DFT results

(NH4)2NaGaF6 (space group Fm-3m), holes; r2SCAN with spin–orbit coupling (remark: The holes are so heavy that they may hop rather than move in bands, which the calculation assumes); thermoelectric power at room temperature and a carrier density of 1e+18 cm⁻³: 839 μV K⁻¹; thermoelectric power at room temperature and a carrier density of 1e+19 cm⁻³: 640 μV K⁻¹; thermoelectric power at room temperature and a carrier density of 1e+20 cm⁻³: 442 μV K⁻¹; thermoelectric power at room temperature and a carrier density of 1e+21 cm⁻³: 244 μV K⁻¹
C4KLaN8Si (space group P2_12_12), free carriers (electrons); r2SCAN with spin–orbit coupling; thermoelectric power at room temperature and a carrier density of 1e+18 cm⁻³: -714 μV K⁻¹; thermoelectric power at room temperature and a carrier density of 1e+19 cm⁻³: -515 μV K⁻¹; thermoelectric power at room temperature and a carrier density of 1e+20 cm⁻³: -317 μV K⁻¹; thermoelectric power at room temperature and a carrier density of 1e+21 cm⁻³: -121 μV K⁻¹